{"compound": "clean monoclinic HfO2(001)", "system": "ordered monolayer of the alcohol C4H10O (R-OH → RO* + H*, R = butyl, H* on a surface anion)", "method": "optB88-vdW on rev-vdW-DF2 geometries", "remark": "this kind of calculation missed its lab check", "most favorable packing density by energy per molecule (2.53 or 3.79) [molecules/nm²]": 2.53}
{"compound": "clean copper (100) surface", "system": "ordered monolayer of the amine C4H11N (R-NH2 → RNH2*, R = butyl)", "method": "BEEF-vdW on rev-vdW-DF2 geometries", "remark": "this kind of calculation missed its lab check; at one density or more, not every molecule is bonded to the surface", "grafting density giving the lowest per-molecule energy (of 3.94, 4.51 and 5.26) [molecules/nm²]": 4.51}